According to rev-vdW-DF2, the reaction cyclo[C(CCHO)CCHCHCH]* → cyclo[C(CCH)CCHCHCH]* + O* on Rh(211) precovered with 15.0 O per nm² (1.07 nm² cell) (remark: not checked against measurements; the surface itself rearranges; the layer rearranges into a higher form than its reference, and a lower one may exist; the search may have missed a lower arrangement of the layer) has a ΔE$_r$ (each adsorbed species calculated separately) of 1.67 eV.